Computed values

Within DFT (PBEsol), a sheet of AlB3N2P2 (-3% biaxial strain in its plane) (remark: doubtful) is found to have a CBM depth below vacuum of 3.85 eV.